Calculated properties

Calculations on neutral Pd(La) (next to 12 Si) in lanthanum palladium silicide La₂PdSi₃ (P6/mmm) (24-atom simulation cell, with respect to the elemental phases) with PET-MAD-S 1.6 (machine-learned potential) yield a defect formation energy of 2.85 eV. With PET-OMat-S (machine-learned potential), we obtain for neutral V(Sr) in Ba₂SrNBi (P4/mmm) (30-atom simulation cell, with respect to the elemental phases) a defect formation energy of 1.96 eV. Calculations on neutral V(N) (site 8 of 8) in ordered In₀.₇₅Ga₀.₁₂₅Al₀.₁₂₅N (Pm) (32-atom simulation cell, with respect to the elemental phases) with r²SCAN yield a defect formation energy of 1.77 eV. With WC, we obtain for neutral V(P) (site 1 of 6) in ordered In₀.₃₇₅Al₀.₆₂₅P₀.₇₅Sb₀.₂₅ (Cm) (48-atom simulation cell, with respect to the elemental phases) (remark: doubtful: it includes the strain energy of another functional's geometry) a defect formation energy of 3.87 eV. Calculations on neutral V(O) in lanthanum yttrium oxide LaYO₃ (P6̄m2) (30-atom simulation cell, with respect to the elemental phases) with GGA-PBEsol yield a defect formation energy of 5.99 eV. Calculations on neutral Yᵢ in Y-Au-Al compound Y₄AuAl₃ (P4/mmm) (32-atom simulation cell, with respect to the elemental phases) with r2SCAN+SOC (remark: doubtful: it includes the strain energy of another functional's geometry) yield a defect formation energy of 2.40 eV. With r2SCAN+D4, we obtain for neutral V(F) (site 1 of 3) in KTeOF₃ (P2₁) (24-atom simulation cell, with respect to the elemental phases) a defect formation energy of 4.43 eV. With MACE-MPA-0 (machine-learned potential), we obtain for neutral Ni(Co) (site 3 of 4) in Fe-Co-Ni compound Fe₈Co₇Ni (I4/mmm) (32-atom simulation cell, with respect to the elemental phases) a defect formation energy of 0.32 eV. Calculations on neutral Rh(Ag) in Rh-Ag-Ga compound Rh₂AgGa₂ (P4/mbm) (30-atom simulation cell, with respect to the elemental phases) with MACE-MPA-0 (machine-learned potential) yield a defect formation energy of 0.05 eV. With r²SCAN, we obtain for neutral Va(V) in Ta-V-Co compound Ta₂V₃Co (R3̄m) (24-atom simulation cell, with respect to the elemental phases) a defect formation energy of 2.67 eV. Calculations on neutral V(P) in hafnium nickel phosphide HfNiP (Pnma) (24-atom simulation cell, with respect to the elemental phases) with GGA-PBEsol yield a defect formation energy of 3.57 eV. With optB86b-vdW, we obtain for neutral V(Pt) (site 5 of 5) in Mg-W-Pt compound Mg₃WPt₁₂ (P4/mmm) (32-atom simulation cell, with respect to the elemental phases) (remark: doubtful: it includes the strain energy of another functional's geometry) a defect formation energy of 1.74 eV. Calculations on neutral V(Sr) in Cs-Sr-Mg-Bi compound Cs₂SrMgBi₂ (P4̄m2) (24-atom simulation cell, with respect to the elemental phases) with PET-OMat-S (machine-learned potential) yield a defect formation energy of 3.01 eV. With GGA-PBEsol, we obtain for neutral V(Sn) in Sc-Zn-Sn compound Sc₂Zn₂Sn (P4/mbm) (30-atom simulation cell, with respect to the elemental phases) a defect formation energy of 2.65 eV. Calculations on neutral Oᵢ in Mg-Ni-Zn compound MgNiZn₁₁ (P1̄) (26-atom simulation cell, with respect to the elemental phases) with MS-B86bl (remark: doubtful: it includes the strain energy of another functional's geometry) yield a defect formation energy of -1.31 eV. With GGA-PBEsol, we obtain for neutral Se(Ge) (next to 1 S) in Ge₆SSeTe₄ (Pm) (24-atom simulation cell, with respect to the elemental phases) a defect formation energy of 0.80 eV. Calculations on neutral V(Rh) in Y-Rh-Bi compound YRhBi₂ (P4/nmm) (32-atom simulation cell, with respect to the elemental phases) with SevenNet-0 (machine-learned potential) yield a defect formation energy of 0.41 eV. Calculations on a neutral Pb vacancy in PbSe (P-3m1) (36-atom cell, Pb-rich) with GGA-PBEsol (remark: doubtful) yield a defect formation energy of 1.41 eV. With r²SCAN, we obtain for neutral Hᵢ in hafnium zirconium nitride Hf₆ZrN₇ (C2/m) (42-atom simulation cell, with respect to the elemental phases) a defect formation energy of 1.28 eV. With GGA-PBEsol, we obtain for a neutral F vacancy (site 2 of 3) in KFeAgF6 (C2) (27-atom cell, from the pure elements) a defect formation energy of 2.16 eV. With r²SCAN, we obtain for neutral Hᵢ in Ru-Co-Cu-Al compound RuCoCu₂Al₆ (P3m1) (30-atom simulation cell, with respect to the elemental phases) a defect formation energy of 0.03 eV. With r²SCAN, we obtain for neutral V(Mg) in Mg-Sc-Au compound MgSc₃Au₂ (Pmc2₁) (24-atom simulation cell, with respect to the elemental phases) a defect formation energy of 1.82 eV. Calculations on a neutral Tl interstitial in Li2ThTl2S4 (C2/m) (36-atom cell, from the pure elements) with GGA-PBEsol (remark: doubtful: this method may have relaxed the cell to another structure than the given one) yield a defect formation energy of 1.62 eV. Calculations on neutral V(Si) (3-fold site) in zirconium nickel silicide Zr₃Ni₂Si₄ (C2/m) (27-atom simulation cell, with respect to the elemental phases) with r2SCAN+rVV10 yield a defect formation energy of 2.37 eV. With MACE-MPA-0 (machine-learned potential), we obtain for a neutral O interstitial in Y2In5Sn (Pbam) (32-atom cell, from the pure elements) a defect formation energy of -2.68 eV. With GGA-PBEsol, we obtain for a neutral Cu interstitial in FrCu3S2 (P-3m1) (36-atom cell, from the pure elements) (remark: doubtful) a defect formation energy of 2.07 eV. With HSE, we obtain for neutral Hᵢ in rubidium potassium gold antimonide RbKAuSb (Ama2) (32-atom simulation cell, with respect to the elemental phases) (remark: doubtful: it includes the strain energy of another functional's geometry) a defect formation energy of 1.31 eV. Calculations on a neutral In-on-Ti antisite (next to 2 In and 10 Ti) in Ti5In (P-62m) (36-atom cell, In-rich) with GGA-PBEsol yield a defect formation energy of -0.45 eV. With PET-MAD-S 1.6 (machine-learned potential), we obtain for neutral Sb(Y) (next to 1 Ge, 2 Sb and 3 Se) in Y₆Ge₂SbSe₃ (P1̄) (36-atom simulation cell, with respect to the elemental phases) a defect formation energy of 3.31 eV. With GGA-PBEsol, we obtain for neutral V(Ge) (5-fold site) in barium platinum nickel germanide Ba₂Pt₄NiGe₃ (P4̄m2) (30-atom simulation cell, with respect to the elemental phases) a defect formation energy of 1.83 eV. Calculations on neutral V(Au) (7-fold site) in Ba-Ca-Au compound BaCa₂Au₂ (Cmc2₁) (30-atom simulation cell, with respect to the elemental phases) with WC (remark: doubtful: it includes the strain energy of another functional's geometry) yield a defect formation energy of 1.47 eV. With HSE, we obtain for neutral V(Mg) (6-fold site) in Mg-Au-Zn compound Mg₅AuZn₂ (Fmmm) (32-atom simulation cell, with respect to the elemental phases) (remark: doubtful: it includes the strain energy of another functional's geometry) a defect formation energy of 0.49 eV.